Calculated properties

SrTiO3(001) (tetragonal, SrO-terminated), bare before adsorption of 2.5 HF per nm², surface unit cell of 1.21 nm² / r²SCAN+rVV10 / initial-state mean Bader charge of the surface oxygen atoms that go on to bond 1 added H: -1.39 e / mean net atomic charge (Bader) after modification, surface O with 1 added H neighbours: -1.40 e / mean length of the intact back bonds to Sr, Ti before the modification (surface O bonded to 1 H of the added atoms): 2.528 Å / mean length of the intact back bonds to Sr, Ti after the modification (surface O bonded to 1 H of the added atoms): 2.601 Å
4H-SiC(000-1), with one H on each top C atom, after replacing 6.1 H per nm² by I, 0.98 nm² cell / r²SCAN+rVV10 (remark: on the hexagonally stacked one of this polytype's two terraces) / initial-state mean Bader charge of the surface carbon atoms that go on to bond 1 added I: -2.19 e / mean net atomic charge (Bader) after modification, surface C with 1 added I neighbours: -2.24 e / average initial length of the C–Si back bonds left unbroken by the modification, for surface C atoms that bond to 1 added I: 1.873 Å / mean C–Si back-bond length after modification, intact back bonds of surface C bonded to 1 added I: 1.883 Å